Simulation summary

[r²SCAN+U] Cu5Cr2O10 in P-1: enthalpy of formation = -1.2 eV atom⁻¹
[r2SCAN] rhombohedral Ca2Ni6GeC in R-3m, No. 166: bulk resistivity times mean free path along the axis where the product is largest = 24.8 ×10⁻¹⁶ Ω m²
[r2SCAN] tetragonal MoNi6Ga in P4/mmm, No. 123: unscreened intraband plasma energy = 2.78 eV, lowest principal unscreened plasma frequency = 2.35 eV, energy of the lowest plasmon mode = 15.19 eV, −ε1/ε2 at 633 nm = 0.26, absorptance averaged over the solar spectrum in the opaque limit = 33 %, light transmittance τv of a 10 nm layer = 13 %
[r2SCAN] hexagonal La2Pd2SbP in P-6m2, No. 187: mean La Bader volume = 21.8 Å^3, mean Pd Bader volume = 22.4 Å^3, mean Sb Bader volume = 28.1 Å^3, mean P Bader volume = 24.1 Å^3
[r2SCAN] HfTa2Ga4 in I4/mmm (remark: metallic, and in good metals electrons carry most of the heat): bulk modulus divided by modulus of rigidity = 1.77, P-wave velocity VP = 4.84 km/s, transverse acoustic velocity = 2.75 km/s, average speed of sound = 3.05 km/s, Debye characteristic temperature = 355 K, glass limit of κ_lat = 0.88 W/mK
[r2SCAN] Zr3RuIr2Ga3 in P-62m: Zr 4d partial density of states at the Fermi level per eV per Zr atom = 0.72, Ru 4d partial density of states at the Fermi level per eV per Ru atom = 0.38, Ir 5d partial density of states at the Fermi level per eV per Ir atom = 0.32, Ga 4s partial density of states at the Fermi level per eV per Ga atom = 0.014, Ga 4p partial density of states at the Fermi level per eV per Ga atom = 0.44
[r2SCAN] tetragonal TaCrNi14 in P4/mmm, No. 123: net magnetic moment μ = 0.4 μB/atom
[HSE06] tetragonal lanthanum oxyhydride in P4/nmm, No. 129: theoretical smallest direct band-gap energy Eg,dir = 3.69 eV, theoretical band-gap energy (incl. SOC) = 3.41 eV
[r2SCAN] rhombohedral SrZrP2 in R3m, No. 160: cell volume per atom = 23 Å³/atom
[r2SCAN] cubic Y3Fe4Si4 in I-43m, No. 217: free-carrier plasma frequency = 1.48 eV, square root of the mean-square Fermi velocity = 1.38 ×10⁵ m/s, resistivity–mean free path product (ρλ) = 36.0 ×10⁻¹⁶ Ω m²
[HSE06] ZnTiV(PO4)3 in Cc: size of the largest magnetic moment inside any vanadium atomic sphere = 1.50 μ_B
[r²SCAN+rVV10] orthorhombic CsNaHgSe2 in Cmme, No. 67: valence-band separation Ev1 − Ev2 = 0.02 eV
[r²SCAN+rVV10 shifted to the HSE06 gap] tetragonal BeSO4·4H2O in I-4c2, No. 120: refractive index perpendicular to the c axis at 589 nm = 1.49, refractive index at 589 nm for light polarized along c = 1.45; vs expt.: refractive index = 1.472 (tetragonal, at 589 nm, in the basal plane, 298 K), refractive index = 1.4395 (single crystal, at 589 nm, along c)
[r2SCAN] hexagonal La3RuAl3Sn2 in P-62m, No. 189: magnitude of CQ(Ru) = 38.5 MHz, highest-frequency Ru NQR line = 11.5 MHz, Al-site Vzz = -2.84 ×10²¹ V/m², η of the EFG at Al = 0.02, magnitude of CQ(Al) = 10.1 MHz, highest-frequency Al NQR line = 3.02 MHz
[r²SCAN+rVV10] triclinic Cs2Sn2Se3 in P-1, No. 2: electron band mass = 0.66 m_e
[r2SCAN] CaMg3Ge2 in C2/m: interband imaginary permittivity ε″ at 3 eV = 19, interband imaginary permittivity ε″ at 5 eV = 5.3
[r2SCAN] tetragonal La2Pd3PtSi4 in P-4m2, No. 115: interband imaginary permittivity ε″ at 0.5 eV = 67, interband imaginary permittivity ε″ at 0.75 eV = 44, interband imaginary permittivity ε″ at 1 eV = 24, interband imaginary permittivity ε″ at 1.25 eV = 21, interband imaginary permittivity ε″ at 1.5 eV = 16, interband imaginary permittivity ε″ at 2 eV = 12
[r2SCAN] orthorhombic Y3CuSi2 in Pnma, No. 62: free-carrier plasma frequency = 1.37 eV, square root of the mean-square Fermi velocity = 1.66 ×10⁵ m/s, resistivity–mean free path product (ρλ) = 46.9 ×10⁻¹⁶ Ω m², smallest intraband plasma frequency = 1.16 eV, maximum Drude plasma frequency = 1.52 eV, resistivity scaling figure of merit ρλ for the best axis = 36.4 ×10⁻¹⁶ Ω m²
[r2SCAN] hexagonal V4GeC2Sb in P-6m2, No. 187: saturation magnetisation μ_0M_s = 0.12 T, spin polarization at EF = 14 %
[r2SCAN] orthorhombic SrPdAu in Imma, No. 74: cell volume per atom = 21 Å³/atom
[r²SCAN+U] monoclinic BaBe2CoF8 in C2/m, No. 12: n-type DOS effective mass = 21 m_e, conduction band effective density of states Nc at room temperature = 2.4e+21 per cm³, spacing of the two lowest conduction bands in the spin channel of the CBM = 1.00 eV, energy offset to the CBM of the other spin channel = 1.27 eV, density of states effective mass of holes = 20 m_e, valence-band effective DOS at room temperature = 2.2e+21 per cm³
[r²SCAN+rVV10] orthorhombic Cs2IrOCl5 in Cmcm, No. 63: mean combined spin moment of each Ir atom and the polarization it induces = 2 μ_B
[r²SCAN+rVV10] orthorhombic Y4SiTe3 in Cmmm, No. 65: DOS(EF) = 0.39 per eV per atom
[r2SCAN] K2Ag4S3 in C2/m: minimum Ag–S interatomic distance = 2.48 Å, minimum K–S interatomic distance = 3.13 Å